MACE-MPA-0 (machine-learned potential) run on TaNb3As2N2 (Cm) (remark: doubtful: it relaxed to a cell whose proportions differ from the given one's by over 8%) finished: V/N = 14.4 Å3/atom